Calculated properties

formula, space group, functional, remark, result
Al3GaInP5, Imm2, rMS-RPBEl, -, computed Eg 1.8 eV
Cu2TiMg, P4/mmm, HSE06 hybrid DFT, doubtful: it includes the strain energy of another functional's geometry, ΔHf -0.1 eV per atom
Al7NAs6, R3m, SOGGA, doubtful: it includes the strain energy of another functional's geometry, ΔHf -0.3 eV per atom
Cd2Cu2Ba3As4, P-3m1, GGA-PBEsol, -, elastic constant C44 30.97 GPa; νH 0.251; longitudinal sound velocity vl (polycrystalline) 3.962 km s⁻¹; vt (polycrystal) 2.285 km s⁻¹; elastic Debye temperature θD 257.5 K
ZrMn2, I4/mmm, r2SCAN meta-GGA, -, min. optical phonon freq. at Γ (imag. as negative) 144.0 cm-1
GaMg3, Pm-3m, GGA-PBEsol, without LO-TO splitting, highest phonon wavenumber at q = 0 (without LO–TO splitting) 275 cm-1
Zn3MgSTe3, R3m, GGA-PBEsol, -, incompressibility 50 GPa
RbLiCaTe2, I-4m2, optPBE-vdW, -, average volume per atom 37 Å³/atom